Simulation summary

With r2SCAN meta-GGA, we obtain for a He interstitial defect in tetragonal Ru₂Al₃ (I4/mmm) (most stable site, He next to 2 Ru, He taken from He gas) (remark: not checked against measurements) a solution energy (without zero-point energy) of 4.30 eV and a solution energy (with zero-point energy) of 4.40 eV.
Calculations on F trapped at a vacancy of Zr in ZrC (Fm-3m) (F next to 5 Zr and 2 C, host C displaced off the lattice sites, including the vacancy's formation, F taken from F2 gas, removed Zr referred to the pure element) with PBEsol on rescaled r2SCAN geometries (remark: not checked against measurements) yield a solution energy (without zero-point energy) of 2.82 eV and a solution energy (with zero-point energy from r2SCAN) of 2.84 eV.
With r2SCAN+rVV10 on r2SCAN geometries, we obtain for interstitial Rh in amorphous GeS₂ (charge +2, Fermi level at mid-gap, mean over cells' lowest sites) (remark: not checked against measurements; a learned potential made the glass; the guest binds to a flaw of the glass in some cells; an electronic state is unsure; charge or spin leaves the guest in some cells; the glass settled further in some cells) a solution energy (against bulk Rh) of 1.44 eV and a solution energy (against a free Rh atom) of -4.35 eV.
Calculations on a single Sr impurity in organosilicate low-k glass (SiCOH) with one methyl group for each three Si (charge 0, mean over cells' lowest sites) with r2SCAN meta-GGA (remark: not checked against measurements; the glass is a bond-switching model) yield a solution energy (against bulk Sr) of -0.32 eV and a solution energy (against a free Sr atom) of -2.15 eV.